At the DFT-r2SCAN level, interstitial oxygen in an m-HfO₂(001) stack contacted on both sides by Ti₃AlC(001) electrodes (4.1 angstrom beneath interface no. 1 within the electrode, 7.5×10¹³ per square centimetre) (remark: one site in one model) shows a length of the O atom's shortest bond, to Al of 1.83 Å and a Bader charge of the O atom of -1.63 e.